At the ωB97M-V//ωB97X-D3(BJ) level, the gas-phase dissociation LaCp2Br⁻ → LaCp2 + Br⁻ (remark: not checked against measurements) shows a dissociation energy at 0 K of 2.21 eV.
According to r2SCAN+rVV10, Bi_1 on clean TaC(100) (unreacted with the surface) (remark: this method missed its lab check) has an energy released on adsorbing a free atom from vacuum (positive if exothermic) of 2.92 eV.
At the harmonic transition-state theory on optB88-vdW//rev-vdW-DF2 level, decomposition of adsorbed Co(PF₃)₄ to adsorbed Co(PF₃)₃ and adsorbed PF₃ on the Co(0001) surface (remark: the same calculation in rev-vdW-DF2 missed its lab check on barriers) shows a log10 of the forward rate coefficient in s⁻¹ at 200 °C of 7.0, a log10 of the forward rate coefficient in s⁻¹ at 300 °C of 8.1 and a log10 of the forward rate coefficient in s⁻¹ at 400 °C of 8.9.
At the rev-vdW-DF2 level, HCOOH* → CHOH* + O* on Rh(211) already carrying 5.6 × 10¹⁴ Cl adatoms/cm² (1.07 nm² cell) (remark: the barrier may be too high, as the path starts above the reactants' lowest state) shows a breaking O-C bond distance at the TS of 2.02 angstrom, an absolute value of the transition-state imaginary frequency, frozen slab of 273 cm-1, a net adsorbate charge at the transition state from Bader analysis of -0.46 e and a ZPE correction to the forward barrier of -0.05 eV.
At the HSE06 ΔSCF level, an O atom (bonded to 3 Hf at 2.03 to 2.16 Å; 4.6 Å from the defect's centre; 4.4 Å into the amorphous HfO2 from the interface) at a Si dangling bond (backed by three Si) with added O (charge -1; 0.1 Å into the amorphous HfO2 from the interface) in a stack of HfO2 on Si(001) (remark: atoms' shifts narrowly missed their lab check; one small model of the interface) shows an O 1s binding energy shift relative to the average inside the defect-free amorphous HfO₂ of -0.62 eV.
According to LAK on r2SCAN geometries, an O atom (bonded to 3 Ga; 3.69 Å from the defect) at interstitial H (charge +1; as a hydroxyl; nearest metals Ga at 2.3 Å, Ga at 2.4 Å, Ga at 2.4 Å, Ga at 2.5 Å and Ga at 2.9 Å) in amorphous form of Ga₂O₃ (remark: such values missed their lab check; a learned potential made the glass) has an electric quadrupole coupling constant C_Q of the O-17 nucleus of 5.30 MHz.
According to r2SCAN+rVV10, cation-codoped polar orthorhombic HfO₂ containing Mg (3.12% of cation sites) and Ta (6.25% of cation sites) (stress-free, one quasi-random Hf29Ta2MgO64 cell, uniform polarization reversal with oxygen crossing the cation planes, through Pbcm) (remark: this method missed its lab check; real films switch at far lower fields) has an intrinsic coercive field from the maximum slope of the switching path, forward of 17.2 MV/cm and a backward intrinsic coercive field (maximum-slope estimate from the switching path) of 17.2 MV/cm.
At the DD-PBE0 on HSE06 geometries level, silicon substituting for lanthanum (Si(La)) in A-La₂O₃ (charge 0, spin 1/2, about Cs symmetry, nucleus: La with 7 O at 2.33 to 2.76 Å, 3.86 Å from the atom with the most spin, mean of 2 alike) (remark: this charge is never the stable one; probably depends on the cell's size) shows a net unpaired spin inside the atomic Voronoi polyhedron of 0.005 electrons.
At the harmonic transition-state theory on RPBE//rev-vdW-DF2 level, breakdown of SiH(CH₃)₃* into SiH(CH₃)₂* and CH₃* on an Ru(0001) surface carrying a preadsorbed F layer of 11.8 atoms per nm² (1.02 nm² cell) (remark: only an estimate, as no saddle converged; may be too fast, as any rise to the separated fragments isn't counted; the reactant is unbound in this method, so this means little) shows a log10 of the forward rate coefficient in s⁻¹ at 200 °C of -18.2, a log10 of the forward rate coefficient in s⁻¹ at 300 °C of -13.1 and a log10 of the forward rate coefficient in s⁻¹ at 400 °C of -9.5.
According to PBEsol on rescaled r2SCAN geometries, a freestanding [001]-oriented nanowire, 0.45 nm in diameter, of Pt₂Si (space group I4/mmm, No. 139) (6 atoms per repeat, as Pt4Si2) (remark: this method missed its lab check on elements' work functions; partly reconstructed from the ideal cut; counted from a Fermi level inside its gap) has a work function of 4.68 eV.
At the HSE06 level, C on O's site next to Sc on Hf's site in monoclinic HfO2 (space group P21/c) (charge +1, spin 1, on the O site with 3 Hf at a mean 2.08 Å, about C1 symmetry, nucleus: Hf with 6 O at 2.04 to 2.27 Å and 1 C at 2.46 Å, 2.46 Å from the atom with the most spin) (remark: the ground state is unsure) shows a net unpaired spin inside the atomic Voronoi polyhedron of 0.092 electrons, a s-projected spin magnetization within the atom's PAW sphere of 0.003 electrons, an atomic p spin population ρ_p (PAW sphere) of 0.005 electrons and a d-orbital spin population in the atom's PAW sphere of 0.069 electrons.
At the HISS level, an O vacancy with added N near the interface of amorphous HfO2 on amorphous In2O3 (5.4 Å into the amorphous HfO2 from interface 1) (remark: one site in one model; a metastable level in HSE06; the defect moves or rebonds away from this site; includes a wider rearrangement of the stack; the same calculation in HSE06 missed its lab check) shows a (+2/+1) charge transition level above the VBM of amorphous In₂O₃ of 2.11 eV.
At the TASK on r2SCAN geometries level, Zn₂SnO₄ (P₄₁₂₂):Mo_Sn 12.5%, 1.5×10²¹ cm⁻³ (periodic array of neutral dopants, at the undoped r2SCAN lattice, no spin-orbit coupling) (remark: not checked against measurements) shows a shift of the valence band maximum on doping, referenced to the host atomic cores of -0.014 eV, a spectral weight P_Km(k) of the valence band edge state of 97 %, a Mo character at the top of the valence band of 0.3 %, a VB edge exchange splitting (minority spin minus majority spin) of 0.009 eV, a ΔE_CBM (doped minus undoped, host cores aligned) of 0.166 eV and an unfolded spectral weight of the conduction band minimum of 91 %.
At the binary-encounter-Bethe (BEB) theory on G0W0 levels//ωB97X-D3(BJ) level, gaseous AlCl3(py) (name: trichloro(pyridine)aluminium) (remark: not checked against measurements) shows an electron ionization (EI) cross-section peak energy of 70 eV.
At the r2SCAN on HSE06 geometries level, osmium substituting for silicon (Os(Si)) in beta-Si₃N₄ (space group P6₃/m, No. 176) (charge +2, spin 1, about Cs symmetry, nucleus: Si with 4 N at 1.71 to 1.76 Å, 3.02 Å from the atom with the most spin, mean of 2 alike) (remark: the ground state is unsure; the isotropic part lacks core polarization) shows a ²⁹Si isotropic hyperfine coupling constant of -4.83 MHz and a silicon-29 dipolar hyperfine coupling constant (A∥ − A_iso)/2 of -1.17 MHz.
At the LDA on PBEsol geometries level, Ru₄₅Ta₃₀N₂₅ with an amorphous structure (melt-quenched) (remark: a learned potential made the glass) shows a DOS at E_F of 0.63 states/(eV atom).